First-principles data

4H-SiC (space group P63mc), Cu on C's site, 4H polytype, quasi-cubic (k) C site, charge +3, Cu relaxed off the site by HSE (remark: from a small supercell, whose images affect the defect strongly) → distance from Cu to Si (the nearest Si among the neighbors of Cu and of its starting site) 2.28 Å, stretching force constant between Cu and Si (the nearest Si among the neighbors of Cu and of its starting site) 6.9 eV/Å², distance from Cu to Si (the 2nd to 4th nearest Si among the neighbors of Cu and of its starting site) 2.32 Å, stretching force constant between Cu and Si (the 2nd to 4th nearest Si among the neighbors of Cu and of its starting site) 5.5 eV/Å²